Task: estimate the DFT-r2SCAN result for Ni2ScSi3 (I4/mmm).
Answer: formation energy -0.39 eV per atom

Task: estimate the DFT-r2SCAN result for CoOsO4 (C2/m).
Answer: formation energy -1.19 eV per atom

Q: What does DFT-r2SCAN give for ScSiSe (P4/nmm)?
A: The formation energy is -1.13 eV per atom.

Q: What does DFT-r2SCAN give for Pb2TiO4 (P42/mbc)?
A: The formation energy is -2.16 eV per atom.

Q: What does r²SCAN+rVV10 give for La2BaSiO3N2 (P4/mbm)?
A: The formation energy is -2.66 eV per atom.

Task: estimate the DFT-r2SCAN result for Sc4CsSiO2Te2 (P4/mmm).
Answer: formation energy -2.01 eV per atom

Task: estimate the r²SCAN+U+rVV10 result for CuLiO2 (Pmmn).
Answer: formation energy -1.20 eV per atom

Q: What does r²SCAN+rVV10 give for Pt2SiP2Se (Pca21)?
A: The formation energy is -0.72 eV per atom.

Task: estimate the DFT-r2SCAN result for Nb4Ti2CaN10 (Cm).
Answer: formation energy -1.30 eV per atom

Task: estimate the r²SCAN+rVV10 result for GaIn3N4 (I-42m).
Answer: formation energy -0.26 eV per atom

Q: What does DFT-r2SCAN give for AlLiGeSiN4 (Pc)?
A: The formation energy is -1.07 eV per atom.

Task: estimate the r²SCAN+rVV10 result for Bi3SbS6 (R-3m).
Answer: formation energy -0.38 eV per atom

Q: What does DFT-HSE06 give for Cu3BiGd11KO24 (P1)?
A: The formation energy is -2.61 eV per atom.

Task: estimate the DFT-r2SCAN result for Mg3Ni20As6 (Fm-3m).
Answer: formation energy -0.17 eV per atom

Q: What does DFT-r2SCAN give for Ta3Sc2Ge4 (Pnma)?
A: The formation energy is -0.69 eV per atom.

Q: What does vdW-DF3-opt2 give for Hg2Mo3I8 (P-1)?
A: The formation energy is -0.29 eV per atom.

Q: What does r²SCAN+D4 give for CdN2H6F2 (C2/m)?
A: The formation energy is -0.98 eV per atom.

Task: estimate the DFT-r2SCAN result for Y5Gd3O12 (P1).
Answer: formation energy -3.81 eV per atom

Task: estimate the DFT-HSE06 result for normal spinel TiMg2O4.
Answer: formation energy -3.01 eV per atom
When TiMg2O4 (Fd-3m) is measured, the formation enthalpy is -2165 kJ/mol (298 K).

Task: estimate the r²SCAN+rVV10 result for Pt2Mg (P-3m1).
Answer: formation energy -0.50 eV per atom

Q: What does DFT-r2SCAN give for RuMgSi (Fdd2)?
A: The formation energy is -0.34 eV per atom.

Q: What does DFT-r2SCAN give for NaSiBO4 (Cc)?
A: The formation energy is -2.70 eV per atom.

Q: What does r²SCAN+rVV10 give for KZr2Se4 (Pnma)?
A: The formation energy is -1.60 eV per atom.

Task: estimate the DFT-r2SCAN result for Cu4Ac3Si4 (Immm).
Answer: formation energy -0.51 eV per atom

Q: What does DFT-r2SCAN give for Ta8SiBSb4H2 (I422)?
A: The formation energy is 0.00 eV per atom.

Q: What does DFT-r2SCAN give for TaSrO3 (Pnma)?
A: The formation energy is -3.12 eV per atom.

Task: estimate the r²SCAN+rVV10 result for K2TaSe2 (P63/mmc).
Answer: formation energy -0.79 eV per atom

Q: What does DFT-r2SCAN give for WSc2Si2 (P4/mbm)?
A: The formation energy is -0.61 eV per atom.

Task: estimate the DFT-r2SCAN result for Ga15V48BC15O (P1).
Answer: formation energy -0.52 eV per atom

Task: estimate the r²SCAN+rVV10 result for Sn3Ca4Te7 (I4/mmm).
Answer: formation energy -1.21 eV per atom

Task: estimate the DFT-HSE06 result for Ta2Hg2O7 (Imma).
Answer: formation energy -1.96 eV per atom

Task: estimate the DFT-r2SCAN result for RhCu3La4O12 (P21/c).
Answer: formation energy -2.29 eV per atom